Computed values

Formula	Symmetry	System	Theory	Result
Mg(NO3)2	Pa-3	-	an optimally tuned hybrid (PBE-based)	calculated energy difference ΔEg between the smallest direct and fundamental band gaps using the optimally tuned (OT) hybrid 0.00 eV; optimally tuned short-range exact-exchange fraction 35.9 %; WF spread Ω for the orbital used to tune the hybrid 1.82 Å²
Sc4TlAl(11-20) surface	P-6m2	-	DFT-PBEsol	work function 3.77 eV
ordered In0.75Ga0.25Te	I-42m	-	r2SCAN+rVV10	D_calc 6.19 g/cc; energy relative to the most stable decomposition products 76 meV atom⁻¹; E_coh 2.98 eV atom⁻¹; D(EF) 0.03 per eV per atom
orthorhombic LaScO3	Pnma	gap: HSE06	the Bethe-Salpeter equation (on r2SCAN's bands, from HSE06's gap)	first bright exciton energy (based on the HSE06 gap) 5.34 eV